* a-HfO2 with a surface OH coverage of 6.7 per nm², reaction [C6H6N]* + GaCl3 → Cl* + [C6H6N]GaCl2 at a full inhibitor layer of aniline (bound by aniline + OH* → C6H6N* + H2O; 4.2 per nm²), 1.19 nm² supercell, gas pressure 10 Pa: transition-state theory on rev-vdW-DF2//r2SCAN+rVV10 (remark: not checked against measurements; from a constrained structure, not a true saddle; one patch of a glass that a learned potential made; the top may be a constrained point on the way into the layer; with estimated vibrations) Arrhenius activation energy E_a with the adsorbed state as initial state, T = 250 °C 1.03 eV, log10 of the rate constant from the adsorbed state in s⁻¹ at 250 °C 3.2, log10 of the reaction probability per impingement at T = 250 °C -6.3
* bare W(110) surface, reaction [C3H5O]* + HfCl4 → Cl* + [C3H5O]HfCl3 at a full inhibitor layer of acetone (bound by acetone → C3H5O* + ½ H2; 4.7 per nm²), 1.48 nm² supercell, gas pressure 10 Pa: transition-state theory on r2SCAN+rVV10 (remark: not checked against measurements; from a constrained structure, not a true saddle; the top may be a constrained point on the way into the layer; with estimated vibrations) Arrhenius activation energy E_a with the adsorbed state as initial state, T = 250 °C 0.01 eV, log10(A / s⁻¹) for the reaction from the adsorbed state at 250 °C 11.3, log10 of the rate constant from the adsorbed state in s⁻¹ at 250 °C 11.2, log10 of the reaction probability per impingement at T = 250 °C -1.9
* a-SiO2 with a surface OH coverage of 4.1 per nm², reaction O-H* + MoCl5 → O-MoCl4* + HCl at a full inhibitor layer of (dimethylamino)dimethyl(3,3,3-trifluoropropyl)silane (bound by SiMe2(C2H4CF3)(NMe2) + H* → SiC5H10F3* + C2H7N; 2.1 per nm²), 1.45 nm² supercell, gas pressure 10 Pa: transition-state theory on rev-vdW-DF2//r2SCAN+rVV10 (remark: not checked against measurements; an unconfirmed saddle; one patch of a glass that a learned potential made; the slab has a lower form; with estimated vibrations) Arrhenius activation energy E_a with the adsorbed state as initial state, T = 400 °C 1.12 eV, log10 of the rate constant from the adsorbed state in s⁻¹ at 400 °C 3.8, log10(k_−1/s⁻¹) for the reverse step at 400 °C 11.2, log10 of the reaction probability per impingement at T = 400 °C -10.1